Calculations on ordered Cs0.5Rb0.5SiH2 (P1, #1) with r²SCAN yield an average volume per atom of 25.5 Å3/atom.
With r²SCAN+SOC, we obtain for HfMoSi (Fmmm, #69) an electronic DOS in a window of about ±0.2 eV centered on the Fermi energy of 0.656 states/eV per atom.
Calculations on Fr2CsH3 (I4/mmm, #139) with r²SCAN yield a formation energy from the elements of -0.22 eV/atom.
With HSE, we obtain for Bi2Te2O7 (C2/m) a formation energy from the elements of -1.04 eV/atom.
With r²SCAN, we obtain for ordered BaMg0.5Cd0.5ZnSe3 (C2/m, #12) (biaxial ε∥ = -1.6%, (010) plane) a theoretical VBM–CBM gap of 2.24 eV.
Calculations on Ba2CdWO6 (I4/m, #87) with GGA-PBEsol yield a G_VRH of 41.48 GPa, a Young's modulus (Voigt–Reuss–Hill average) of 112.6 GPa, a C11 of 198.2 GPa, a C12 of 87.82 GPa and a C13 of 100.2 GPa.
Calculations on LiMgH3 (R3c, #161) with RPA@r²SCAN yield a formation energy from the elements of -0.35 eV/atom.
Calculations on Sr3P2 (P-3m1, #164) with r²SCAN (remark: doubtful: it relaxed to a cell whose proportions differ from the given one's by over 8%) yield an average volume per atom of 31.7 Å3/atom.
Calculations on YIn2GaN4 (P-42m, #111) with GGA-PBEsol yield an average volume per atom of 14.9 Å3/atom.
Calculations on Y3LiAl2 (P4/mmm, #123) with GGA-PBEsol yield a formation energy from the elements of -0.29 eV/atom.
Calculations on Ba2Zn3 (P-3m1, #164) with HSE (remark: doubtful: it includes the strain energy of another functional's geometry) yield a formation energy from the elements of -0.15 eV/atom.
Calculations on Al2BP2As (P3m1, #156) with B3LYP yield a theoretical VBM–CBM gap of 2.52 eV.
Calculations on TiCuAl3 (I4mm, #107) with mBEEF (remark: doubtful: the average over energy may be far from the value at the Fermi level itself, and can even change the other way) yield an electronic DOS in a window of about ±0.2 eV centered on the Fermi energy of 0.363 states/eV per atom.
With LDA, we obtain for NaCdP (P4/nmm, #129) a C33 of 81.87 GPa, a C44 of 19.39 GPa, a Hill-averaged Poisson ratio of 0.295, a polycrystalline longitudinal sound velocity of 4.142 km/s, a polycrystalline transverse sound velocity of 2.233 km/s and an elastic Debye temperature θD of 270.4 K.
With HSE, we obtain for Sr5CaMg2Ag4 (I4/mmm) (on the lattice of BaSr5Mg2Ag4) a theoretical VBM–CBM gap of 0.00 eV.
With PET-OMat-S (machine-learned potential), we obtain for zinc-blende BeS (biaxial ε∥ = +1.5%, (001) plane) (remark: without LO-TO splitting) a highest phonon wavenumber at q = 0 (without LO–TO splitting) of 544 cm^-1.
Calculations on Co2Cu2Al (I4/mmm, #139) with LDA (remark: doubtful: it includes the strain energy of another functional's geometry) yield a formation energy from the elements of -0.10 eV/atom.
Calculations on PoGa2Se4 (I4/m) with GGA-PBEsol yield a lowest q = 0 optical phonon frequency ν_opt (minus sign if imaginary) of 77.45 cm^-1, a ⟨ε∞⟩ of 10.44, an orientationally averaged refractive index in the long-wavelength limit of 3.231 and a linear birefringence (e-ray index minus o-ray index) of -0.443.
Calculations on scheelite-type HfGeO4 (biaxial ε∥ = -1.2%, (001) plane) with DD-RSH-CAM+SOC yield a theoretical direct band gap of 7.961 eV.
Calculations on LiFeF4 (I-4, #82) with HISS yield a G_VRH of 4.65 GPa, a Young's modulus (Voigt–Reuss–Hill average) of 11.48 GPa, a C11 of 15.55 GPa, a C12 of -0.77 GPa, a C13 of 5.71 GPa and a C33 of 12.84 GPa.
Calculations on sphalerite-type CdTe (biaxial ε∥ = +2%, (111) plane) with Stillinger-Weber (force field) yield a strain energy of 6.681 meV atom⁻¹ and an average in-plane normal stress (+ tensile, − compressive) of 1.543 GPa.
With AM05, we obtain for IrPt (P4/nmm, #129) an electronic DOS in a window of about ±0.2 eV centered on the Fermi energy of 1.123 states/eV per atom and a Fermi-surface average of vF of 4.520 10⁵ m/s.
With r²SCAN, we obtain for KLiZnTe2 (Cm) a theoretical VBM–CBM gap of 1.27 eV.
Calculations on KCs4CuO2Se (P4/mmm, #123) with r²SCAN yield a formation energy from the elements of -1.20 eV/atom.